Compound  Space group  Case  Theory  Remark  Result  measured
Al4Si4As3P  Cm  -  PBEsol  doubtful  average electronic part of the relative permittivity 10.89; directionally averaged long-wavelength refractive index 3.301  -
cubic Sr₄PoS₃  Pm3̄m, No. 221  -  PBEsol  -  average electronic part of the relative permittivity 5.427; directionally averaged long-wavelength refractive index 2.330; optical anisotropy Δn (ne − no) 0.000  -
tetragonal vanadium(V) oxide arsenate (VAsO₅)  P4/nmm, No. 129  -  r²SCAN  -  average electronic part of the relative permittivity 4.047; directionally averaged long-wavelength refractive index 2.012; optical anisotropy Δn (ne − no) -0.466  -
monoclinic AgInGeTe₂S₂  C2, No. 5  -  PBEsol  doubtful  average electronic part of the relative permittivity 9.918; directionally averaged long-wavelength refractive index 3.149  -
monoclinic HgGa₂Se₂ (mercury gallium selenide)  C2/m, No. 12  -  PBEsol  doubtful  average electronic part of the relative permittivity 8.544; directionally averaged long-wavelength refractive index 2.923  -
trigonal SrTa₂S₆ (strontium tantalum sulfide)  P3̄1m, No. 162  -  PBEsol  -  average electronic part of the relative permittivity 9.688; directionally averaged long-wavelength refractive index 3.113  -
B-Ta2O5  C2/c  at 9 GPa  SOGGA  -  average electronic part of the relative permittivity 5.849; directionally averaged long-wavelength refractive index 2.418  Ta2O5 (phase not stated) at ambient pressure: electronic permittivity = 4.8, refractive index = 2.24 (single crystal, at 514.5 nm)
rhombohedral NaVCl₆ (sodium vanadium chloride)  R3̄, No. 148  -  PBEsol  doubtful  average electronic part of the relative permittivity 5.539; directionally averaged long-wavelength refractive index 2.353  -
monoclinic AgAuInAlS₂Se₂  C2, No. 5  -  PBEsol  doubtful  average electronic part of the relative permittivity 8.757; directionally averaged long-wavelength refractive index 2.959  -
monoclinic Mg₂SiTeSe₃  Cm, No. 8  -  r²SCAN  -  average electronic part of the relative permittivity 4.877; directionally averaged long-wavelength refractive index 2.208  -
cubic RbVN₂ (rubidium vanadium nitride)  Fd3̄m, No. 227  -  PBEsol  doubtful  average electronic part of the relative permittivity 18.79; directionally averaged long-wavelength refractive index 4.335  -
orthorhombic AgCNS  -  -3% equibiaxial strain in (001)  LDA  -  average electronic part of the relative permittivity 4.085; directionally averaged long-wavelength refractive index 2.021  -
MgGa2SiP4  I-42m  on the lattice of MgGa2SiAs4  PBEsol  doubtful  average electronic part of the relative permittivity 10.93; directionally averaged long-wavelength refractive index 3.306  -
orthorhombic KTiF₅ (potassium titanium fluoride)  Immm, No. 71  -  r2SCAN+D3(BJ)-ATM  -  average electronic part of the relative permittivity 2.034; directionally averaged long-wavelength refractive index 1.426  -
rhombohedral K₂BaMoWO₈  R3m, No. 160  -  PBEsol  -  average electronic part of the relative permittivity 3.080; directionally averaged long-wavelength refractive index 1.755; optical anisotropy Δn (ne − no) -0.055  -
cubic ordered NaBr₀.₇₅I₀.₂₅  Pm3̄m, No. 221  -  PBEsol  -  average electronic part of the relative permittivity 3.066; directionally averaged long-wavelength refractive index 1.751; optical anisotropy Δn (ne − no) 0.000  -